{"compound": "Na2InGaTe4", "space_group": "I-42m", "method": "DFT-PBEsol", "softest optical mode frequency at q = 0 (negative if unstable) [1/cm]": 33.19}
{"compound": "Cr3Si-type Ti3Pt", "method": "DFT-PBEsol", "remark": "without LO-TO splitting", "highest Γ-point phonon frequency [1/cm]": 312}
{"compound": "Li2PdH4", "space_group": "I4/mmm", "method": "DFT-HSE06", "density [g/cm^3]": 3.155, "nearest-neighbor distance averaged over all atoms [Å]": 1.798, "a [Å]": 4.828, "c-axis lattice parameter [Å]": 5.616, "mean distance d_avg of the 8 nearest atoms from the Li site [Å]": 2.211}
{"compound": "AlB4N5", "space_group": "R3m", "system": "under 20 GPa pressure", "method": "DFT-r2SCAN", "calculated bandgap energy [eV]": 3.30}
{"compound": "HfPtSi", "space_group": "F-43m", "method": "DFT-r2SCAN", "remark": "without LO-TO splitting", "highest Γ-point phonon frequency [1/cm]": 262}
{"compound": "BaCu2Al", "space_group": "R-3m", "system": "+2.25% uniaxial strain parallel to [0001]", "method": "DFT-PBEsol", "volume [Å³/atom]": 22.6}
{"compound": "TiPtCu2", "space_group": "P4/mmm", "system": "with the lattice vectors of HfPtCu2", "method": "DFT-r2SCAN", "remark": "without LO-TO splitting", "highest Γ-point phonon frequency [1/cm]": 213}
{"compound": "KBa2ReO6", "space_group": "Fm-3m", "method": "DFT (LDA)", "effective mass of electrons [m₀]": 0.81}